Simulation summary

When Bᵢ migration in cobalt silicide CoSi [P2₁3] (highest saddle point for 3D diffusion, B coordinated by 3 Co and 1 Si, host Si displaced from lattice sites) is calculated with DFT-r2SCAN, the net Bader charge of boron is -0.78 e and the B Bader volume is 8.3 Å^3.
We ran DFT-r2SCAN on an B atom dissolved interstitially in amorphous TiSi (starting positions at the largest voids, after relaxation, mean over sites) (remark: a learned potential made the glass) and found that its Q_B(B), relaxed site is -1.94 e, its Bader volume of B at its equilibrium site is 13.5 Å^3, its on-site magnetic moment of boron in its relaxed configuration is 0 μ_B and its equilibrium distance between B and the closest atom is 2.02 Å.
We ran DFT-r2SCAN on antisite boron on the nitrogen sublattice paired with the nitrogen vacancy in h-BN [P6₃/mmc] (experimental lattice constants, q = +1) (remark: leaves out electrons in basins with no nucleus) and found that its Bader charge on a single B atom at 0.8 Å from the defect centre is 0.52 e, its Bader charge on a single B atom at 1.2 Å from the defect centre is 0.49 e, its Bader charge on a single B atom at 2.0 Å from the defect centre is 2.01 e, its Bader charge on a single B atom at 2.1 Å from the defect centre is 1.43 e, its Bader charge on a single N atom at 2.2 Å from the defect centre is -2.16 e and its Bader charge on a single N atom at 2.3 Å from the defect centre is -2.20 e.
We ran DFT-r2SCAN on an extra B atom in amorphous Ti42Si8N50 (relaxed from the largest voids, mean over sites) (remark: a learned potential made the glass) and found that its Q_B(B) at the TS of the lowest-E_a hop is 0.61 e, its Bader volume of B at the saddle point of the lowest-barrier hop is 8.6 Å^3, its m_B at the transition state (TS) of the lowest-barrier hop is 0 μ_B and its d_NN(B) at the saddle point of the lowest-barrier hop is 1.52 Å.
When Bᵢ migration in Pt-Al compound PtAl₂ [Fm3̄m] (in its stable configuration B displaces Pt and occupies its site, at the highest-energy transition state for 3D diffusion, B coordinated by 2 Al and 2 Pt) is calculated with DFT-r2SCAN, the net Bader charge of boron is -0.81 e and the B Bader volume is 12.8 Å^3.
When B_Ta in a-Ta₅₀C₂₅N₂₅ (mean of the per-site values) is calculated with DFT-r2SCAN (remark: a learned potential made the glass), the Q_B(B) is 1.17 e, the Bader atomic volume of B is 5.2 Å^3, the μ(B) is 0 μ_B and the shortest B–X distance (X = any atom) is 1.54 Å.